Calculated properties

When Ga on As's site next to interstitial H in zinc-blende GaAs in F-43m (charge 0, spin 1/2, about Cs symmetry, nucleus: As with 4 Ga at 2.44 to 2.46 Å, 4.11 Å from the atom with the most spin, mean of 2 alike) is calculated with r2SCAN on HSE06 geometries, the arsenic-75 quadrupolar coupling constant CQ is 11.5 MHz and the spin density integrated over the atom's Voronoi cell is 0.038 electrons.
When the complex formed by germanium-site arsenic and hydrogen in an interstitial position in rutile GeO2 (charge +1, spin 1/2, about C1 symmetry, nucleus: As with 6 O at 1.80 to 2.21 Å, part of the defect and with the most spin) is calculated with hybrid DFT (HSE06) (remark: this charge is never the stable one), the arsenic-75 quadrupolar coupling constant CQ is -49.2 MHz, the ηQ is 0.49, the spin density integrated over the atom's Voronoi cell is 0.318 electrons, the s-projected spin magnetization within the atom's PAW sphere is 0.300 electrons, the l = 1 component of the spin population in the atom's PAW sphere is 0.030 electrons and the d-orbital spin population in the atom's PAW sphere is -0.002 electrons.
When As on Si's site next to Ga on Si's site in alpha-quartz SiO2 in P3221 (charge +1, spin 1/2, about C1 symmetry, nucleus: As with 4 O at 1.65 to 1.68 Å, part of the defect, 4.39 Å from the atom with the most spin) is calculated with PBEsol on HSE06 geometries (remark: HSE06, which gave the structure, may spread the hole too far), the arsenic-75 quadrupolar coupling constant CQ is -38.4 MHz and the spin density integrated over the atom's Voronoi cell is 0.000 electrons.